Calculated properties

| formula | symmetry | system | method | remark | result |
|---|---|---|---|---|---|
| amorphous SiO2 with 4.1 Si-CH3 per nm² | - | one impact of a neutral 15 eV Ar atom, incident along the normal, aimed at a point 0.1 Å from the middle of the widest gap between the top atoms, on a line that passes 1.83 Å from O 1.7 Å below the top and 1.53 Å from O 2.5 Å below the top, slab at 0 K | r2SCAN molecular dynamics | the total energy wasn't well conserved; one trajectory, not a mean; a learned potential made the glass | largest kinetic energy acquired by a recoiling O atom of the target 1.72 eV; largest kinetic energy acquired by a recoiling Si atom of the target 0.79 eV; largest kinetic energy acquired by a recoiling C atom of the target 0.13 eV; largest kinetic energy acquired by a recoiling H atom of the target 0.09 eV |
| W | Im-3m, #229 | ordered alloy with Zr substituting for 1 of 16 W atoms, neutral W15Zr cell of symmetry Pm-3m, in tension along [100], other stresses relaxed | r2SCAN meta-GGA | - | spacing of the W-W neighbours stretched most by the load at 12.5% strain in tension 3.683 Å; spacing of the W-W neighbours stretched most by the load at 15% strain in tension 3.806 Å; spacing of the W-W neighbours stretched most by the load at 17.5% strain in tension 3.931 Å; spacing of the W-W neighbours stretched most by the load at 20% strain in tension 4.064 Å |
| otherwise H-covered Si(110) | - | band of the Ge-Si stretch of SiH2 bonded to Cl and Ge (one mode per cell) at the reacting site after the step SiH2Cl2(g) → SiH2Cl* + Cl* (at two bonded surface atoms (bare Ge and bare Ge)), 1.3 nm² cell | DFT (PBEsol) | the product may have lower forms | average length of the stretching bonds 2.393 Å |
| amorphous indium gallium zinc oxide with an atomic ratio of In:Ga:Zn = 3:1:2 | - | Ga atom (bonded to 5 O; 3.23 Å from the defect) at an O vacancy with one H 3.6 Å away (charge -1; as H on metal; the missing O was bonded to 3 In and 1 Ga; the metals nearest to the vacant site are Zn at 1.5 Å, Ga at 1.6 Å, In at 2.5 Å, Zn at 2.8 Å and Zn at 3.5 Å) | LAK on r2SCAN geometries | such values missed their lab check; a learned potential made the glass; it may ionize in a larger cell; metals trap two of the electrons, and in HSE06 such forms are almost never as stable as charge +1 | ⁷¹Ga C_Q 25.8 MHz |
| amorphous gallium zinc oxide with an atomic Ga:Zn ratio of 5:1 | - | O atom (bonded to 2 Ga and 1 Zn; 3.95 Å from the defect) at an O vacancy (charge +2; the missing O was bonded to 3 Ga; nearest metals Ga at 1.9 Å, Ga at 2.2 Å, Ga at 2.3 Å, Ga at 3.0 Å and Ga at 3.5 Å) | r2SCAN meta-GGA | such values missed their lab check; a learned potential made the glass | ¹⁷O quadrupole coupling C_Q (eQV_zz/h) 4.99 MHz; quadrupolar asymmetry parameter η_Q 0.85 |
| gas-phase dissociative electron attachment e⁻ + GeCl3(SMe) → GeCl3⁻ + SMe | - | - | CCSD(T)//ωB97X-D3(BJ) | not checked against measurements | thermodynamic threshold energy at 0 K -0.71 eV |
| thermal ALD of CuAl2 on Al/Cu-terminated θ-CuAl2(101) from [CuI]3, then Al(N(CH3)2)3, then H2 | - | doses: 10 Pa for 2 s then 100 Pa for 10 s then 100 Pa for 10 s, with 5 s purges | a mean-field microkinetic model on rev-vdW-DF2 (worse than guessing on published processes) | this model missed its lab check; growth may be false or begin too cold, as the functionals may put it too far downhill; growth from the precursor alone may be false; saturation is unsure, as dense layers rebuild the surface; by-products leave only because the model's crowding weakens their binding; unlimited, CVD-like growth from an endless supply of gas, off the film's composition, with solid C favoured | net per-cycle Al growth at 200 °C 1.2 atoms/nm²; net per-cycle Cu growth at 200 °C 1500 atoms/nm² |
| amorphous Al2O3 with 7.2 F per nm² | - | C atom (bonded to H, 2 C and Mg; C-C 1.42 Å, C-Mg 2.36 Å; one of 5 alike) of intact adsorbed MgCp2, coverage 0.90 per nm² | r2SCAN+rVV10 | one small patch, and a learned potential made the glass; the surface is metastable, as it has a lower form; partly dissociated, with a bond stretched by over 18%; a bond of the surface opens | carbon–hydrogen bond length 1.08 Å; height h above the top non-H atom of the adsorbate-free slab 2.5 Å |
| ZnSe:In (F-43m, [In] = 1.4×10²¹ cm⁻³, 6.25% of the Zn sublattice) | - | periodic array of neutral dopants, at the undoped r2SCAN lattice, site symmetry -43m | r2SCAN meta-GGA | not checked against measurements | average distance from In to its nearest neighbors 2.708 Å; In offset from the regular lattice position 0.00 Å; magnetic moment per dopant atom 0.93 μ_B; mean undoped-host bond length at the substitution site 2.454 Å |
| H3PO4-induced splitting of Si(OH)3-OSi(OH)3 (SiO2 model cluster) at its Si–O bond under aqueous conditions | - | 1 further explicit water, etchant at 1 mol/L, associative path | ωB97M-V/C-PCM//B3LYP-D4 | this method missed its lab check | Gibbs free energy of association of the separated reactants into the reactant complex at 25 °C -10.5 kJ/mol; relative Gibbs energy of TS1 (Si-O bond forming and H transfer, 25 °C, separated reactants taken as zero) 70.2 kJ/mol; G(first intermediate, adduct) − G(separated reactants) at 25 °C 28.8 kJ/mol; TS2 free energy vs. free reactants (2 H transfers, 25 °C) 69.8 kJ/mol; ΔG of the second intermediate vs. separated reactants (adduct, 25 °C) 52.4 kJ/mol; Gibbs free energy change from the isolated reactants to transition state 3 (silicon–oxygen bond scission) at 25 °C 60.1 kJ/mol |
| otherwise Cl-passivated Ge(001)-2×1 surface | - | reaction C2H2(g) → C2H2* (addition to dangling bonds; one C atom bonds to each site) at the two atoms of one dimer (bare Ge and bare Ge), 2.56 nm² cell | RPBE//r2SCAN+rVV10 | not checked against measurements | reactant adsorption energy (negative if bound) -0.23 eV; energy of the product relative to the separated reactants -1.36 eV |
| excess nitrogen atom in a-Ta75Si25 | - | mean over cells, most stable site half filled in equilibrium with ideal N2 gas | RPBE on rescaled r2SCAN geometries | not checked against measurements; the glass itself settled at a site, which makes this unsure; a most stable site has a host atom moved to another place, and a lower one may have been missed; a learned potential made the glass | lg(p_gas/bar) at 25 °C -71.7; lg(p_gas/bar) at 100 °C -55.4; lg(p_gas/bar) at 400 °C -26.7 |
| bare tetragonal W2N(001), of the β-Mo2N type | - | ordered monolayer of the thiol C8H18S (R-SH → RS* + ½ H2, R = octyl), 3.64 molecules per nm², 2 per cell | rev-vdW-DF2 | - | number of tail bonds in the gauche conformation 0 per cell; avg. no. of bonds to substrate 2 per molecule; mean molecule–substrate sulfur–tungsten bond distance 2.54 Å |
| 4H-SiC | - | fluorine at an interstitial site complexed with a boron-on-silicon substitution, 4H polytype, charge -1, spin 1/2, on the quasi-cubic site of Si, about C1 symmetry, nucleus: Si with 4 C at 1.83 to 1.89 Å, 4.29 Å from the atom with the most spin | DD-PBE0 on HSE06 geometries | this charge is never the stable one | N↑ − N↓ in the atom's Voronoi cell 0.015 electrons |
| amorphous In-Ga oxide (In:Ga = 2:1) | - | O atom (bonded to 3 In and 1 Ga; 1.71 Å from the defect) at an O vacancy (charge +2; the missing O was bonded to 2 In and 1 Ga; nearest metals In at 2.0 Å, In at 2.1 Å, Ga at 2.4 Å, In at 2.9 Å and Ga at 3.4 Å) | HSE06 on r2SCAN geometries | such values missed their lab check; a learned potential made the glass; includes a lasting rearrangement of the glass; the sign means little, as η is near 1 | ¹⁷O quadrupole coupling C_Q (eQV_zz/h) 1.59 MHz |
| TiN(001)–amorphous Ta2O5–TiN(001) junction with O added at an areal density of 5.2 nm⁻² | - | O atom (bonded to 2 Ta at 1.87 to 1.92 Å with an angle of 157°; 3.4 Å from the defect's centre; 5.2 Å into the amorphous Ta2O5 from the electrode's outer plane) at N on O's site (2.0 Å into the amorphous Ta2O5 from the electrode's outer plane) in a stack | PBEsol ΔSCF on r2SCAN geometries | atoms' shifts narrowly missed their lab check; one small model of the interface | change in the same atom's O 1s binding energy on introducing the defect -0.23 eV; O 1s binding-energy shift excluding final-state screening, vs. the same atom with no defect -0.18 eV; final-state component of the O 1s CLS vs. the same atom in the defect-free cell -0.05 eV |